Task: estimate the G0W0@ωB97X-D3(BJ)//ωB97X-D3(BJ) result for gaseous SiMe2(SiMe3) (name: dimethyl(trimethylsilyl)silicon) (remark: not checked against measurements).
Answer: ionization energy of occupied level 1, counted from the highest, degenerate levels grouped 7.2 eV, ionization energy of occupied level 2, counted from the highest, degenerate levels grouped 9.3 eV, ionization energy of occupied level 3, counted from the highest, degenerate levels grouped 9.6 eV, ionization energy of occupied level 4, counted from the highest, degenerate levels grouped 10.8 eV, ionization energy of occupied level 5, counted from the highest, degenerate levels grouped 11.2 eV and ionization energy of occupied level 6, counted from the highest, degenerate levels grouped 13.6 eV

Q: What does r²SCAN (VASP) give for Te substituting for Se at the I2 intrinsic stacking fault on (0001) in CdSe in #186 (q = 0, with respect to the same defect in the bulk) (remark: not checked against measurements)?
A: The segregation energy E$_{seg}$ (negative if favorable) in locally cubic stacking, 0.4 Å from the fault center on the anion-face side is -0.009 eV, the site energy at 3.1 Å from the fault center toward the cation face (cubic stacking) is -0.006 eV, the relative energy of the site in a hexagonally stacked layer 4.0 Å from the fault centre towards the anion-terminated face is -0.002 eV and the relative energy of the site in a hexagonally stacked layer 11.1 Å from the fault centre towards the anion-terminated face is 0.000 eV.

Q: What does HISS give for a substitutional Al impurity at the Ga site adjacent to a substitutional P impurity at the N site in wurtzite GaN in #186 (spin-polarized, total moment 1 μB at charge state +1 and 0 μB at charge state 0) (remark: the pair isn't bound at some charges; such values missed their lab check)?
A: The E$_{em}$ for electron capture at q = +1 (vertical, if radiative) is 3.06 eV and the vertical valence-band-to-defect transition energy, initial charge +1 is 1.00 eV.

Q: What does r2SCAN give for a substitutional B impurity at the Be site adjacent to a substitutional B impurity at the Be site in alpha-BeO (charge state 0) (remark: such values missed their lab check)?
A: The O 1s initial-state CLS (binding-energy scale, perfect-crystal reference) of one atom at a distance of 1.7 Å from the defect centre is -0.68 eV, the mean initial-state O 1s binding energy shift of 2 atoms at 1.9 Å from the defect centre, relative to the pristine crystal is 0.86 eV, the mean initial-state O 1s binding energy shift of 2 atoms at 2.1 Å from the defect centre, relative to the pristine crystal is 0.61 eV, the O 1s initial-state CLS (binding-energy scale, perfect-crystal reference) of one atom at a distance of 2.3 Å from the defect centre is 0.75 eV and the O 1s initial-state CLS (binding-energy scale, perfect-crystal reference) of one atom at a distance of 3.6 Å from the defect centre is -1.90 eV.

Q: What does harmonic transition-state theory on RPBE//rev-vdW-DF2 give for the reaction CHOH* → COH* + H* on Rh(100)?
A: The 200 °C forward rate constant, log10(k/s⁻¹) is 11.0, the 300 °C forward rate constant, log10(k/s⁻¹) is 11.4, the 400 °C forward rate constant, log10(k/s⁻¹) is 11.7 and the log10 of the backward rate constant in site⁻¹ s⁻¹ at 300 °C and unit coverages is 4.1.

Task: estimate the rev-vdW-DF2 result for the band of the symmetric Ru-C stretch of CH bonded to two C and Ru (one mode per cell) at the reacting site after the step RuCp2 → C10H9Ru* + H* (RuCp2 dissociates at a C-H bond of a ring) on clean Ru(0001) (cell area 1.0 nm²) (remark: such values missed their lab check in r2SCAN+rVV10; the product may have lower forms).
Answer: band position (harmonic approximation) 334 cm-1

Q: What does PBEsol on HSE06 geometries give for Si on La's site in hexagonal La2O3 in P-3m1 (charge 0, spin 1/2, about Cs symmetry, nucleus: La with 7 O at 2.33 to 2.84 Å, 3.8 Å from the atom with the most spin) (remark: hardly checked against measurements for such a metal; this charge is never the stable one; probably depends on the cell's size; the orbital term is left out, and may be large; the isotropic part lacks core polarization)?
A: The isotropic HFCC for lanthanum-139 is 62.4 MHz and the ¹³⁹La dipolar hyperfine term A$_{dip}$ (A∥ = A$_{iso}$ + 2A_dip) is 5.66 MHz.

Task: estimate the ωB97M-V/SMD//B3LYP-D4 result for cleavage of Hf–O in Hf(OH)$_{3}$–OZr(OH)$_{3}$ by HF$_{2}$⁻ (aq.), doped or mixed HfO$_{2}$ cluster model (explicit solvation by 3 further H2O, 1 mol dm⁻³ etchant, mechanism in which the metal first coordinates the new ligand) (remark: this method missed its lab check; the change with temperature is unreliable; the metal has fewer neighbors than in many solids, so may react far more easily than its film; the metal may hold too few waters; ωB97M-V's barriers on metals are below measured ones; forms with a further bridge, which can be much lower, were left out).
Answer: log10 of the pseudo-first-order Eyring rate constant per bond in s⁻¹ at 80 °C and 1 mol/L etchant 4.7